Q: What does DFT (r2SCAN) give for Bi substituting for Al (6-fold site) in δ-Al3Ni2 (P-3m1) (1 in 18)?
A: The lattice constant a is 4.055 Å, the c lattice constant is 4.891 Å, the ⟨d⟩ from the doped site to its 6 NNs is 2.529 Å and the relative change in volume per atom is 3.110 %.

Q: What does DFT (r2SCAN) give for rhombohedral Zn3Al2S5Se (R3)?
A: The lattice constant a is 6.631 Å and the c lattice constant is 18.37 Å.

Task: estimate the DFT (r2SCAN) result for Hf on the Y site in tetragonal CaYIn6 (P4/mmm) (sublattice concentration 1/4).
Answer: lattice constant a 4.629 Å, c lattice constant 9.234 Å, ⟨d⟩ from the doped site to its 12 NNs 3.213 Å and relative change in volume per atom -1.417 %

Q: What does DFT (r2SCAN) give for Ca2PtAu (Amm2)?
A: The lattice constant a is 4.477 Å, the cell length b is 3.955 Å, the c lattice constant is 10.79 Å, the density is 8.211 g/cm^3, the average nearest-neighbour interatomic distance is 2.919 Å and the minimum atomic pair distance r_min is 2.812 Å.